Na2Li5Sn4 (space group #166), r2SCAN-relaxed structure by PBEsol + Boltzmann transport with a constant mean free path (remark: the same calculation in r2SCAN missed its lab check; so anisotropic that a polycrystal's value can lie far from the mean) → weak-field ordinary Hall coefficient at 295 K with the magnetic field along the a axis 3.54 ×10⁻¹⁰ m³/C, low-field ordinary Hall coeff. (295 K, B ∥ c, n-type negative) -4.65 ×10⁻¹⁰ m³/C, orientation-averaged normal Hall coefficient at 295 K (low field, negative for n-type conduction) 0.812 ×10⁻¹⁰ m³/C
ZrIn2 (space group #141), r2SCAN-relaxed structure by r2SCAN + Boltzmann transport with a constant relaxation time (remark: this method missed its lab check on Hall coefficients for a constant mean free path; a component's sign depends on the scattering that is assumed) → weak-field ordinary Hall coefficient at 295 K with the magnetic field along the a axis 2.69 ×10⁻¹⁰ m³/C, low-field ordinary Hall coeff. (295 K, B ∥ c, n-type negative) -1.71 ×10⁻¹⁰ m³/C, orientation-averaged normal Hall coefficient at 295 K (low field, negative for n-type conduction) 1.22 ×10⁻¹⁰ m³/C
L21 ScPd2In, r2SCAN-relaxed structure by r2SCAN with spin–orbit coupling + Boltzmann transport with a constant mean free path (remark: the same calculation in r2SCAN missed its lab check; the lattice has imaginary phonons at 295 K in one or more functionals) → ordinary Hall effect (OHE) coefficient at 295 K (weak field, negative for electrons) 0.984 ×10⁻¹⁰ m³/C
Li2MgPb (space group #225), r2SCAN-relaxed structure by LAK + Boltzmann transport with a constant mean free path (remark: the same calculation in r2SCAN missed its lab check; the mean Hall coefficient's sign depends on the scattering that is assumed) → ordinary Hall effect (OHE) coefficient at 295 K (weak field, negative for electrons) 0.603 ×10⁻¹⁰ m³/C
hexagonal close-packed Na, r2SCAN-relaxed structure by PBEsol + Boltzmann transport with a constant mean free path (remark: the same calculation in r2SCAN missed its lab check) → weak-field ordinary Hall coefficient at 295 K with the magnetic field along the a axis -2.35 ×10⁻¹⁰ m³/C, low-field ordinary Hall coeff. (295 K, B ∥ c, n-type negative) -2.35 ×10⁻¹⁰ m³/C, orientation-averaged normal Hall coefficient at 295 K (low field, negative for n-type conduction) -2.35 ×10⁻¹⁰ m³/C
MoSi2-type Zr2Pd (space group #139), r2SCAN-relaxed structure by r2SCAN with spin–orbit coupling + Boltzmann transport with a constant mean free path (remark: the same calculation in r2SCAN missed its lab check) → weak-field ordinary Hall coefficient at 295 K with the magnetic field along the a axis 2.41 ×10⁻¹⁰ m³/C, low-field ordinary Hall coeff. (295 K, B ∥ c, n-type negative) -0.723 ×10⁻¹⁰ m³/C, orientation-averaged normal Hall coefficient at 295 K (low field, negative for n-type conduction) 1.37 ×10⁻¹⁰ m³/C
Y3GaC (space group #221), r2SCAN-relaxed structure by r2SCAN with spin–orbit coupling + Boltzmann transport with a constant mean free path (remark: the same calculation in r2SCAN missed its lab check; its Fermi surface is small, so slight doping could change this greatly) → ordinary Hall effect (OHE) coefficient at 295 K (weak field, negative for electrons) -192 ×10⁻¹⁰ m³/C
Pd2Be (space group #139), r2SCAN-relaxed structure by r2SCAN with spin–orbit coupling + Boltzmann transport with a constant mean free path (remark: the same calculation in r2SCAN missed its lab check; a component's sign depends on the scattering that is assumed) → weak-field ordinary Hall coefficient at 295 K with the magnetic field along the a axis -0.808 ×10⁻¹⁰ m³/C, low-field ordinary Hall coeff. (295 K, B ∥ c, n-type negative) 0.731 ×10⁻¹⁰ m³/C, orientation-averaged normal Hall coefficient at 295 K (low field, negative for n-type conduction) -0.295 ×10⁻¹⁰ m³/C